Relaxed structures from a DFT study of Ni on Ga's site at the Ga core of the Frank partial of vacancy type in GaAs (F-43m)

They can include metastable forms and reference structures, such as a clean host or a free molecule. Learned potentials proposed many of the starting structures, and made any amorphous part.

The defect in the dipole's cell (As308Ga307Ni, charge -2, net moment 1 μB), relaxed in r2SCAN:
616
Lattice="21.3215 -21.2769 -1.8854 20.0624 21.2769 1.9412 0 0 16.0337" pbc="T T T"
Ga 26.286 -11.017 0.029
As 26.287 -8.562 0.033
Ga 28.523 -7.555 0.008
As 33.061 -7.446 0.032
Ga 7.863 -6.641 0.044
As 28.5 -5.148 0.022
Ga 24.046 -4.417 0.042
As 7.913 -4.169 0.032
Ga 30.479 -3.696 0.036
Ga 10.277 -3.615 -0.031
Ga 3.35 -2.955 0.03
As 24.416 -2.012 0.038
Ga 29.237 -1.605 0.045
Ni 26.761 -1.394 0.03
As 3.493 -0.469 0.042
As 37.702 -0.357 0.05
As 19.099 -18.344 0.091
Ga 21.484 -17.577 0.094
As 21.578 -15.113 0.073
Ga 23.935 -14.327 0.06
Ga 16.939 -14.098 0.077
As 23.968 -11.865 0.05
As 17.002 -11.631 0.071
Ga 19.349 -10.935 0.065
Ga 12.425 -10.404 0.078
As 19.392 -8.484 0.063
As 12.444 -7.947 0.09
Ga 21.718 -7.721 0.053
Ga 14.813 -7.388 0.059
Ga 35.266 -6.258 0.052
As 21.751 -5.277 0.053
As 14.849 -4.957 0.061
Ga 17.198 -4.326 0.067
As 35.274 -3.735 0.05
Ga 37.627 -2.855 0.055
As 17.253 -1.908 0.089
Ga 19.577 -1.183 0.068
Ga 12.705 -0.594 0.095
Ga 14.96 2.114 0.217
As 12.602 1.737 0.869
Ga 9.472 7.58 1.787
Ga 25.362 1.881 1.949
As 7.357 6.192 1.938
As 14.093 7.655 1.924
As 9.531 10.037 1.876
As 16.308 11.023 1.95
Ga 11.683 11.347 1.912
Ga 27.457 -14.276 2.034
As 27.472 -11.775 2.038
Ga 29.684 -10.597 2.01
As 29.752 -8.137 2.023
Ga 25.148 -7.74 2.041
Ga 31.876 -6.738 2.026
As 25.147 -5.298 2.041
Ga 20.623 -4.441 2.05
As 31.85 -4.237 2.014
As 4.503 -3.834 2.032
Ga 6.892 -3.164 2.034
Ga 34.026 -2.943 2.043
As 20.737 -2.01 2.044
Ga 23.083 -1.28 1.953
As 7.17 -0.649 2.023
As 34.046 -0.309 2.039
Ga 4.809 0.322 2.021
Ga 31.834 0.99 2.013
As 23.022 1.159 2.036
As 4.965 2.823 2.01
As 32.149 3.474 2.021
Ga 7.373 3.615 2.017
Ga 34.529 4.027 2.023
As 25.311 4.31 2.01
As 18.543 4.518 2.042
Ga 27.642 4.919 2.019
Ga 20.836 5.292 2.021
As 34.647 6.518 2.013
As 27.72 7.357 2.008
As 20.848 7.735 1.992
Ga 30.097 7.859 2.008
Ga 23.164 8.469 1.995
Ga 16.34 8.581 1.962
As 30.12 10.319 2
As 23.187 10.917 1.982
Ga 25.526 11.601 1.989
Ga 18.613 11.863 1.964
As 25.56 14.051 1.978
As 18.635 14.32 1.955
Ga 20.974 15.102 1.966
As 21.042 17.564 1.959
As 22.674 -18.405 2.102
Ga 17.925 -17.494 2.094
As 25.115 -15.141 2.067
As 18.056 -15.013 2.081
Ga 20.416 -14.273 2.078
As 20.477 -11.81 2.068
As 13.543 -11.338 2.071
Ga 22.812 -11.033 2.056
Ga 15.895 -10.715 2.074
As 22.841 -8.578 2.055
As 15.923 -8.264 2.074
As 8.956 -7.568 2.055
Ga 18.273 -7.616 2.066
Ga 11.306 -6.963 2.064
As 18.304 -5.181 2.07
As 11.323 -4.479 2.07
Ga 27.408 -4.368 2.061
Ga 13.733 -4.114 2.066
As 13.708 -1.718 2.075
Ga 16.089 -1.078 2.078
Ga 38.942 0.451 2.051
As 16.262 1.314 2.091
Ga 18.535 2.085 2.057
Ga 13.997 5.261 2.126
As 27.624 -1.93 2.165
As 11.571 4.748 2.535
As 12.746 1.5 3.385
As 10.848 6.887 3.661
Ga 29.498 -1.718 3.846
Ga 12.897 8.282 3.905
As 12.89 10.714 3.922
As 15.146 14.248 3.942
As 17.5 17.597 3.947
As 19.964 20.876 3.949
Ga 26.275 -11.024 4.045
As 26.284 -8.569 4.046
As 12.446 -7.937 4.045
Ga 28.518 -7.566 4.032
As 33.062 -7.452 4.027
As 35.275 -3.738 4.042
Ga 3.351 -2.958 4.028
Ga 19.584 -1.173 4.033
As 3.498 -0.473 4
Ga 1.157 0.398 3.996
As 30.523 0.471 4.028
Ga 35.342 0.503 4.031
As 26.377 1.148 4.048
Ga 21.884 1.999 4.029
Ga 15.047 2.109 4.026
As 8.552 2.617 4.045
As 35.608 3.041 4.031
Ga 3.744 3.658 3.996
As 28.728 4.096 4.042
As 21.921 4.439 4.032
Ga 31.113 4.466 4.039
Ga 24.234 5.161 4.025
Ga 17.438 5.341 4.043
As 31.203 6.93 4.018
Ga 33.565 7.476 4.02
As 24.274 7.602 3.996
As 17.441 7.775 3.986
Ga 26.609 8.27 3.989
Ga 19.739 8.58 3.996
As 26.638 10.707 3.988
As 19.749 11.03 3.975
Ga 29.012 11.247 4.001
Ga 15.13 11.772 3.952
Ga 22.075 11.792 3.982
As 22.119 14.251 3.972
Ga 24.471 14.968 3.983
Ga 17.462 15.127 3.956
Ga 19.866 18.398 3.958
As 19.099 -18.345 4.102
Ga 21.485 -17.581 4.107
As 21.576 -15.117 4.085
Ga 23.932 -14.334 4.075
Ga 16.934 -14.11 4.082
As 23.96 -11.871 4.063
As 16.996 -11.643 4.075
Ga 19.342 -10.947 4.073
Ga 12.432 -10.394 4.06
As 19.378 -8.499 4.07
Ga 21.701 -7.746 4.06
Ga 14.812 -7.369 4.084
Ga 7.855 -6.637 4.059
Ga 35.267 -6.263 4.054
As 21.712 -5.306 4.06
As 28.532 -5.177 4.054
As 14.84 -4.932 4.093
Ga 24.018 -4.533 4.053
Ga 17.194 -4.323 4.073
As 7.898 -4.162 4.063
Ga 30.583 -3.829 4.071
Ga 37.629 -2.855 4.06
As 24.05 -2.104 4.062
As 17.259 -1.904 4.058
Ga 26.305 -1.235 4.112
Ga 12.707 -0.786 4.132
As 37.701 -0.357 4.053
Ga 8.245 0.115 4.148
As 19.574 1.259 4.085
As 15.173 4.503 4.086
Ga 10.267 -3.64 4.176
Ga 11.029 3.094 4.249
As 10.35 -1.221 4.815
Ga 28.6 1.794 4.794
Ga 9.556 7.34 5.784
As 9.595 9.887 5.826
As 7.345 6.154 5.9
As 13.995 7.522 5.937
Ga 11.681 11.328 5.919
Ga 27.491 -14.302 6.047
As 27.488 -11.799 6.036
Ga 29.718 -10.661 5.958
As 29.779 -8.191 6.004
Ga 31.9 -6.779 6.041
As 4.466 -3.849 6.042
As 34.12 -0.349 6.049
Ga 4.662 0.342 6.03
Ga 31.909 0.841 6.03
Ga 25.223 1.907 6.043
As 4.948 2.825 5.999
As 32.142 3.393 6.029
Ga 7.373 3.607 6.017
Ga 34.51 4.009 6.034
As 25.336 4.338 6.032
Ga 27.668 5.045 6.022
Ga 20.817 5.282 6.036
As 34.64 6.502 6.026
As 27.707 7.448 6.012
As 20.859 7.728 5.997
Ga 30.101 7.875 6.017
Ga 16.253 8.512 5.98
Ga 23.172 8.47 5.997
As 30.128 10.332 6.008
As 23.188 10.915 5.987
As 16.283 10.975 5.961
Ga 25.53 11.583 5.997
Ga 18.592 11.839 5.975
As 25.559 14.038 5.991
As 18.626 14.303 5.963
Ga 20.967 15.093 5.972
As 21.042 17.557 5.962
As 22.685 -18.405 6.115
Ga 17.922 -17.494 6.102
As 25.133 -15.144 6.075
As 18.052 -15.013 6.09
Ga 20.411 -14.275 6.086
As 20.473 -11.812 6.078
As 13.53 -11.321 6.078
Ga 22.809 -11.035 6.067
Ga 15.89 -10.732 6.079
As 22.84 -8.58 6.064
As 15.919 -8.287 6.077
Ga 25.151 -7.75 6.052
As 8.97 -7.574 6.061
Ga 18.264 -7.627 6.075
Ga 11.355 -7.091 6.077
As 25.157 -5.305 6.056
As 18.287 -5.194 6.077
As 11.409 -4.662 6.083
Ga 20.603 -4.46 6.064
Ga 27.421 -4.369 6.051
As 31.906 -4.28 6.059
Ga 13.746 -4.011 6.099
Ga 6.833 -3.165 6.064
Ga 34.074 -2.964 6.058
As 20.633 -2.026 6.072
As 27.737 -1.946 6.065
As 13.856 -1.566 6.137
Ga 22.941 -1.265 6.059
Ga 16.209 -1.035 6.078
As 6.921 -0.634 6.084
Ga 38.951 0.449 6.058
As 22.939 1.165 6.051
As 16.061 1.368 6.132
Ga 18.399 2.101 6.073
As 18.513 4.53 6.067
Ga 13.901 5.073 6.073
As 12.109 3.429 6.384
As 10.383 -1.183 7.342
Ga 28.601 1.807 7.27
As 10.703 6.865 7.84
Ga 12.831 8.205 7.932
As 12.871 10.665 7.928
As 15.14 14.24 7.947
Ga 26.288 -11.031 8.045
As 26.293 -8.578 8.049
Ga 28.545 -7.609 8.024
As 33.076 -7.467 8.048
As 28.527 -5.209 8.038
As 7.914 -4.169 8.049
Ga 10.278 -3.614 7.985
Ga 3.349 -2.955 8.047
Ga 26.357 -1.264 8.042
Ga 8.333 0.211 7.963
Ga 1.155 0.399 8.035
As 30.523 0.48 8.04
As 26.388 1.129 8.033
As 8.583 2.825 8.044
As 35.607 3.036 8.039
Ga 3.763 3.657 8.005
As 28.726 4.107 8.012
As 21.921 4.447 8.041
Ga 31.114 4.46 8.02
Ga 24.226 5.191 8.017
As 31.202 6.926 8.019
Ga 33.56 7.487 8.024
As 24.267 7.622 8.013
As 17.449 7.774 7.982
Ga 26.609 8.266 8.032
Ga 19.745 8.576 7.992
As 26.636 10.703 8.012
As 19.749 11.026 7.981
Ga 29.007 11.245 8.01
Ga 15.109 11.755 7.955
Ga 22.074 11.784 7.99
As 22.109 14.242 7.981
Ga 24.457 14.957 7.988
Ga 17.459 15.124 7.962
As 17.504 17.597 7.953
Ga 19.874 18.4 7.964
As 19.99 20.879 7.956
As 19.098 -18.345 8.108
Ga 21.483 -17.579 8.111
As 21.577 -15.116 8.089
Ga 23.935 -14.332 8.077
Ga 16.935 -14.106 8.094
As 23.967 -11.871 8.067
As 16.995 -11.639 8.087
Ga 19.341 -10.947 8.082
Ga 12.424 -10.406 8.094
As 19.376 -8.499 8.08
As 12.441 -7.95 8.106
Ga 21.7 -7.75 8.07
Ga 14.81 -7.391 8.076
Ga 7.863 -6.64 8.06
Ga 35.275 -6.268 8.068
As 21.707 -5.308 8.07
As 14.843 -4.96 8.078
Ga 24.011 -4.537 8.058
Ga 17.19 -4.329 8.084
Ga 30.563 -3.859 8.051
As 35.292 -3.743 8.067
Ga 37.64 -2.856 8.072
As 24.076 -2.106 8.055
As 17.227 -1.91 8.106
Ga 29.496 -1.708 8.066
Ga 19.538 -1.175 8.086
Ga 12.71 -0.595 8.112
As 3.493 -0.469 8.059
As 37.706 -0.359 8.066
Ga 35.347 0.501 8.062
As 19.566 1.257 8.054
Ga 21.868 2.01 8.057
As 15.115 4.518 8.117
Ga 17.395 5.342 8.079
Ga 14.962 2.113 8.234
Ga 10.732 4.361 8.156
As 12.604 1.736 8.888
Ga 9.474 7.57 9.804
As 14.09 7.657 9.94
As 9.534 10.024 9.892
Ga 11.689 11.329 9.929
Ga 29.689 -10.618 10.031
As 29.766 -8.163 10.047
Ga 27.422 -4.377 10.037
As 31.907 -4.287 10.042
As 4.503 -3.834 10.049
As 27.72 -1.951 10.029
As 7.171 -0.649 10.04
Ga 4.809 0.321 10.038
Ga 25.304 1.947 10.049
As 4.965 2.822 10.027
As 32.143 3.455 10.042
Ga 7.373 3.613 10.034
Ga 34.523 4.018 10.042
As 25.297 4.357 10.037
Ga 27.645 4.915 10.039
Ga 20.834 5.294 10.049
As 7.357 6.187 9.955
As 34.642 6.51 10.03
As 27.72 7.354 10.021
As 20.847 7.736 10.012
Ga 30.097 7.856 10.025
Ga 23.163 8.47 10.02
Ga 16.339 8.58 9.979
As 30.119 10.317 10.016
As 23.187 10.917 10.002
As 16.306 11.023 9.966
Ga 25.525 11.601 10.005
Ga 18.611 11.862 9.981
As 25.56 14.051 9.994
As 18.634 14.319 9.972
Ga 20.973 15.101 9.983
As 21.042 17.563 9.975
As 22.674 -18.405 10.12
Ga 17.924 -17.495 10.111
As 25.114 -15.143 10.084
As 18.056 -15.014 10.098
Ga 20.416 -14.275 10.095
Ga 27.457 -14.281 10.052
As 20.476 -11.812 10.085
As 27.473 -11.783 10.058
As 13.541 -11.339 10.088
Ga 22.813 -11.037 10.074
Ga 15.893 -10.717 10.091
As 22.842 -8.582 10.071
As 15.919 -8.267 10.091
Ga 25.154 -7.754 10.056
As 8.956 -7.567 10.072
Ga 18.267 -7.621 10.085
Ga 11.306 -6.963 10.081
Ga 31.902 -6.783 10.054
As 25.157 -5.309 10.056
As 18.292 -5.186 10.089
As 11.323 -4.478 10.087
Ga 20.609 -4.453 10.078
Ga 13.733 -4.114 10.085
Ga 6.892 -3.164 10.051
Ga 34.058 -2.948 10.061
As 20.664 -2.017 10.074
As 13.708 -1.719 10.096
Ga 22.967 -1.253 10.061
Ga 16.089 -1.078 10.108
As 34.059 -0.319 10.058
Ga 38.942 0.45 10.069
Ga 31.847 0.962 10.061
As 22.988 1.177 10.06
As 16.26 1.314 10.113
Ga 18.532 2.087 10.085
As 18.542 4.519 10.063
Ga 13.997 5.263 10.143
As 11.572 4.747 10.551
As 12.747 1.499 11.405
As 10.848 6.884 11.681
Ga 12.896 8.281 11.926
As 12.888 10.713 11.947
Ga 28.518 -7.566 12.039
As 28.532 -5.177 12.038
Ga 30.584 -3.833 12.026
Ga 3.351 -2.958 12.046
Ga 26.311 -1.231 12.006
As 3.498 -0.474 12.018
Ga 1.157 0.397 12.013
Ga 15.046 2.11 12.048
Ga 3.743 3.656 12.013
As 31.203 6.93 12.034
Ga 33.565 7.476 12.037
As 24.274 7.603 12.023
As 17.44 7.776 12.004
Ga 26.609 8.27 12.004
Ga 19.738 8.58 12.017
As 26.638 10.707 12.003
As 19.748 11.031 11.993
Ga 29.012 11.247 12.017
Ga 15.129 11.769 11.971
Ga 22.075 11.793 12.002
As 15.146 14.246 11.965
As 22.118 14.251 11.99
Ga 24.471 14.968 12
Ga 17.462 15.126 11.975
As 17.502 17.596 11.969
Ga 19.867 18.397 11.976
As 19.965 20.876 11.966
As 19.099 -18.345 12.119
Ga 21.485 -17.581 12.124
As 21.576 -15.117 12.102
Ga 23.932 -14.334 12.092
Ga 16.936 -14.106 12.1
As 23.96 -11.87 12.081
As 16.998 -11.64 12.092
Ga 26.275 -11.024 12.062
Ga 19.344 -10.946 12.09
Ga 12.432 -10.392 12.077
As 26.284 -8.569 12.065
As 19.379 -8.497 12.087
As 12.446 -7.936 12.062
Ga 21.703 -7.745 12.076
As 33.061 -7.453 12.075
Ga 14.812 -7.368 12.103
Ga 7.855 -6.637 12.076
Ga 35.267 -6.263 12.077
As 21.714 -5.305 12.079
As 14.84 -4.931 12.112
Ga 24.019 -4.531 12.063
Ga 17.194 -4.322 12.098
As 7.898 -4.162 12.08
As 35.275 -3.739 12.074
Ga 37.628 -2.855 12.083
As 24.056 -2.102 12.061
As 17.26 -1.904 12.092
Ga 19.585 -1.173 12.097
As 37.702 -0.357 12.072
As 30.523 0.475 12.072
Ga 35.343 0.503 12.058
As 26.388 1.149 12.058
As 19.573 1.259 12.113
Ga 21.882 2.001 12.082
As 8.552 2.617 12.062
As 35.607 3.04 12.051
As 28.728 4.103 12.061
As 21.921 4.44 12.058
As 15.172 4.504 12.104
Ga 31.112 4.467 12.056
Ga 24.235 5.162 12.077
Ga 17.437 5.342 12.065
Ga 10.267 -3.64 12.193
Ga 29.507 -1.717 12.228
Ga 12.707 -0.786 12.153
Ga 8.245 0.115 12.165
Ga 11.029 3.094 12.265
As 10.35 -1.22 12.833
Ga 28.606 1.81 12.842
Ga 9.556 7.341 13.806
As 27.649 -1.927 13.932
As 7.346 6.154 13.919
As 9.594 9.887 13.855
Ga 11.681 11.328 13.949
Ga 29.713 -10.64 13.98
As 29.764 -8.165 14.029
Ga 27.407 -4.36 14.028
Ga 4.662 0.342 14.048
As 4.948 2.825 14.016
As 32.146 3.409 14.05
Ga 7.373 3.607 14.035
Ga 27.663 5.052 14.041
As 34.644 6.508 14.044
As 13.994 7.523 13.957
As 27.706 7.453 14.027
As 20.86 7.727 14.016
Ga 30.101 7.878 14.032
Ga 16.252 8.513 13.999
Ga 23.174 8.47 14.022
As 30.128 10.334 14.024
As 23.188 10.916 14.007
As 16.283 10.977 13.98
Ga 25.531 11.581 14.014
Ga 18.591 11.84 13.993
As 25.559 14.037 14.007
As 18.626 14.304 13.982
Ga 20.967 15.094 13.99
As 21.041 17.558 13.981
As 22.686 -18.404 14.132
Ga 17.922 -17.492 14.12
As 25.133 -15.142 14.093
As 18.054 -15.01 14.107
Ga 20.412 -14.272 14.104
Ga 27.491 -14.297 14.066
As 20.475 -11.809 14.095
As 27.487 -11.791 14.055
As 13.535 -11.313 14.095
Ga 22.809 -11.03 14.085
Ga 15.895 -10.726 14.097
As 22.84 -8.575 14.081
As 15.926 -8.281 14.094
Ga 25.146 -7.735 14.068
As 8.97 -7.574 14.078
Ga 18.272 -7.62 14.094
Ga 11.355 -7.091 14.094
Ga 31.874 -6.737 14.07
As 25.147 -5.293 14.073
As 18.301 -5.187 14.096
As 11.409 -4.662 14.101
Ga 20.619 -4.448 14.093
As 31.848 -4.232 14.09
Ga 13.746 -4.01 14.118
As 4.467 -3.849 14.059
Ga 6.834 -3.165 14.081
Ga 34.041 -2.961 14.076
As 20.71 -2.019 14.102
Ga 16.209 -1.035 14.108
As 6.921 -0.634 14.101
As 34.11 -0.341 14.069
Ga 38.95 0.449 14.078
Ga 31.903 0.865 14.071
As 22.968 1.146 14.073
Ga 25.273 1.835 14.124
Ga 18.402 2.101 14.102
Ga 34.512 4.017 14.053
As 25.351 4.291 14.059
As 18.514 4.53 14.088
Ga 13.901 5.075 14.091
Ga 20.819 5.281 14.063
As 13.857 -1.566 14.159
Ga 23.062 -1.292 14.166
As 16.063 1.369 14.153
As 12.107 3.434 14.401
Ga 28.575 1.832 15.325
As 10.381 -1.184 15.36
As 10.703 6.867 15.861
Ga 8.332 0.212 15.98
As 26.452 0.923 16.043
Ga 3.764 3.659 16.022
As 28.73 4.134 16.029
Ga 31.117 4.475 16.036
Ga 24.242 5.169 16.033
As 31.206 6.938 16.036
Ga 33.564 7.495 16.041
As 24.272 7.607 16.03
As 17.449 7.775 15.999
Ga 12.831 8.206 15.953
Ga 19.745 8.577 16.009
As 12.873 10.666 15.954
As 26.636 10.702 16.029
As 19.749 11.027 15.998
Ga 29.007 11.245 16.027
Ga 15.109 11.758 15.975
Ga 22.074 11.787 16.007
As 15.139 14.242 15.97
As 22.11 14.244 15.998
Ga 24.458 14.957 16.005
Ga 17.458 15.125 15.981
As 17.502 17.598 15.974
Ga 19.872 18.401 15.982
As 19.989 20.88 15.974
Ga 1.155 0.4 16.052
As 30.503 0.494 16.051
Ga 35.342 0.503 16.08
As 19.583 1.252 16.071
Ga 21.894 1.995 16.074
As 8.583 2.826 16.062
As 35.608 3.04 16.056
As 21.932 4.437 16.057
As 15.114 4.518 16.134
Ga 17.394 5.343 16.096
Ga 26.609 8.265 16.05
Ga 10.731 4.362 16.176
